DFT results

Q: What does r2SCAN give for PbSeS in No. 46?
A: The crystallographic density Dx is 6.891 g/cm³, the avg. NN distance rNN is 2.516 Å, the lattice parameter a is 7.678 Å, the unit-cell parameter b is 6.361 Å, the unit cell dimension c is 6.280 Å and the average Se nearest-neighbor distance is 2.234 Å.

Task: estimate the r2SCAN result for Nb₅Ag in No. 123.
Answer: crystallographic density Dx 8.800 g/cm³, avg. NN distance rNN 2.826 Å, lattice parameter a 3.359 Å, unit cell dimension c 9.575 Å and average Ag-site bond length (14 nearest neighbors) 3.074 Å

Q: What does r2SCAN give for MgHfAu₂ in No. 225?
A: The crystallographic density Dx is 13.48 g/cm³, the avg. NN distance rNN is 2.879 Å, the lattice parameter a is 6.650 Å and the average Au-site bond length (8 nearest neighbors) is 2.879 Å.

Task: estimate the r2SCAN result for Zr₄Al₇B in No. 187.
Answer: crystallographic density Dx 4.545 g/cm³, avg. NN distance rNN 2.508 Å, lattice parameter a 8.356 Å, unit cell dimension c 3.411 Å, mean interatomic distance between boron and its 3 nearest neighbouring atoms 2.227 Å and mean interatomic distance between aluminum and its 3 nearest neighbouring atoms 2.443 Å

Q: What does r2SCAN give for La₄CuIn₃ in No. 25?
A: The crystallographic density Dx is 6.439 g/cm³, the avg. NN distance rNN is 2.992 Å, the lattice parameter a is 4.596 Å, the unit-cell parameter b is 4.796 Å, the unit cell dimension c is 11.28 Å and the average Cu-site bond length (9 nearest neighbors) is 3.154 Å.

Task: estimate the r2SCAN result for CoSn in No. 194.
Answer: crystallographic density Dx 8.832 g/cm³, avg. NN distance rNN 2.576 Å, lattice parameter a 3.853 Å, unit cell dimension c 5.195 Å and average Co-site bond length (6 nearest neighbors) 2.576 Å

Q: What does r2SCAN give for Zr2NbC2N in I4/mmm?
A: The crystallographic density Dx is 7.109 g/cm³, the avg. NN distance rNN is 2.238 Å, the lattice parameter a is 3.266 Å, the unit cell dimension c is 13.72 Å and the average Nb-site bond length (6 nearest neighbors) is 2.278 Å.

Q: What does r2SCAN give for Mg₂CdSn₂Te₅ in No. 160?
A: The crystallographic density Dx is 4.517 g/cm³, the avg. NN distance rNN is 2.873 Å, the lattice parameter a is 4.580 Å, the unit cell dimension c is 62.94 Å and the average Sn-site bond length (4 nearest neighbors) is 3.123 Å.

Q: What does PBEsol give for CaHg₂Sb₂ in No. 164?
A: The crystallographic density Dx is 8.043 g/cm³, the avg. NN distance rNN is 2.924 Å, the lattice parameter a is 4.700 Å, the unit cell dimension c is 7.390 Å and the average Hg-site bond length (4 nearest neighbors) is 2.896 Å.

Task: estimate the r2SCAN result for Ti2Ge in I4/mmm.
Answer: crystallographic density Dx 5.874 g/cm³, avg. NN distance rNN 2.732 Å, lattice parameter a 3.325 Å, unit cell dimension c 8.608 Å and average Ti-site bond length (10 nearest neighbors) 2.783 Å

Task: estimate the r2SCAN result for Nb₄AlSiN₂ in No. 187.
Answer: crystallographic density Dx 6.896 g/cm³, avg. NN distance rNN 2.336 Å, lattice parameter a 3.011 Å, unit cell dimension c 13.94 Å and average Nb-site bond length (3 nearest neighbors) 2.193 Å

Q: What does r2SCAN give for BaSrNi₂Si₂ in No. 74?
A: The crystallographic density Dx is 4.366 g/cm³, the avg. NN distance rNN is 2.607 Å, the lattice parameter a is 5.698 Å, the unit-cell parameter b is 5.709 Å, the unit cell dimension c is 18.64 Å and the mean interatomic distance between barium and its 13 nearest neighbouring atoms is 3.635 Å.

Q: What does r2SCAN give for Hf3SiO8 in P-43m?
A: The crystallographic density Dx is 9.194 g/cm³, the avg. NN distance rNN is 1.896 Å, the lattice parameter a is 4.999 Å and the average Si-site bond length (4 nearest neighbors) is 1.671 Å.

Q: What does r2SCAN give for YCoSi in No. 129?
A: The crystallographic density Dx is 5.617 g/cm³, the avg. NN distance rNN is 2.513 Å, the lattice parameter a is 3.899 Å, the unit cell dimension c is 6.843 Å and the average Co-site bond length (4 nearest neighbors) is 2.313 Å.

Task: estimate the PBEsol result for HfPdGeSi in No. 31.
Answer: crystallographic density Dx 9.434 g/cm³, avg. NN distance rNN 2.612 Å, lattice parameter a 3.634 Å, unit-cell parameter b 5.721 Å, unit cell dimension c 6.529 Å and average Hf-site bond length (10 nearest neighbors) 2.817 Å

Q: What does r2SCAN give for VRuF₆ in No. 148?
A: The crystallographic density Dx is 4.511 g/cm³, the avg. NN distance rNN is 1.940 Å, the lattice parameter a is 4.991 Å, the unit cell dimension c is 13.62 Å and the average Ru-site bond length (6 nearest neighbors) is 1.996 Å.